Calculated properties

Within r2SCAN+rVV10, La2MgSnO6 (P21/c) is found to have a theoretical density of 6.68 g cm⁻³, a ΔE vs. competing phases of -22 meV per atom and an atomisation energy per atom of 6.23 eV/atom.
Within r2SCAN+rVV10, Mg2Ag6Ga (P42/mnm) is found to have a theoretical density of 8.36 g cm⁻³, a ΔE vs. competing phases of 0 meV per atom, an atomisation energy per atom of 2.96 eV/atom and a DOS(E_F) of 0.23 per eV per atom.
Within r2SCAN, orthorhombic Zr15TaO32 (I222) is found to have a theoretical density of 6.33 g cm⁻³, a ΔE vs. competing phases of 44 meV per atom and an atomisation energy per atom of 7.48 eV/atom.
Ruddlesden–Popper Ba3Zr2O7 was studied in SCAN, where its theoretical density equals 6.09 g cm⁻³.